Simulation summary

Calculations on NbPd₂Al (space group P4/mmm) (at 2 GPa) with PBEsol yield a V/N of 14.7 Å³ per atom.
Calculations on Sr₃AsFBr₂ (space group P4/mmm) with HSE06 yield a lowest zone-center optical phonon frequency (negative if imaginary) of -157.5 1/cm.
With SevenNet-l3i5+D3(BJ) (machine-learned potential), we obtain for NaInSiO₄ (space group I4̄) a V/N of 15.2 Å³ per atom.
With r2SCAN, we obtain for CdHgSeTe (space group R3m) (+3% biaxial strain in the (0001) plane) (remark: without LO-TO splitting) a highest Γ-point phonon frequency of 163 1/cm.
With r2SCAN, we obtain for BaNi₂Pb₂O₇ (space group I4/mmm) (on the lattice of BaNi2Sn2O7) a mean nearest-neighbour distance of 2.146 Å and a mean distance between the lead site and the 6 closest atoms of 2.085 Å.
Calculations on BaSr₂ZrAl₂O₉ (space group P3̄m1) with MACE-MPA-0 (machine-learned potential) yield a bulk modulus of 145 GPa.
Calculations on Al₅P₃Sb₂ (space group R3m) (-4.5% biaxial strain in the (10-10) plane) with PBEsol yield an energy relative to the unstrained structure of 39.62 meV atom⁻¹ and an average in-plane normal stress (+ tensile, − compressive) of -5.854 GPa.
With PET-OMat-S (machine-learned potential), we obtain for full-Heusler MnFe₂Si (-0.8% biaxial strain in the (110) plane) (remark: without LO-TO splitting) a highest Γ-point phonon frequency of 358 1/cm.